DFT results

RPBE ΔSCF on r2SCAN+rVV10 geometries predicts that a surface Cu atom (bonded to 9 Cu, and to Cl of the adsorbate; 0.2 Å above the adsorbate-free surface's top heavy atom; one of 3 alike) beside intact adsorbed InCl3 on clean Cu(111) (surface coverage 1.14 nm⁻²) (remark: its lab check passed, but had no case like this; at best metastable, as a reacted form is lower) has a core-level Cu 2p3/2 binding energy (from the Fermi level, calibrated to one measured line) of 932.45 eV and a core-level Cu 2p3/2 binding-energy shift (relative to the substrate's own line) of -0.36 eV.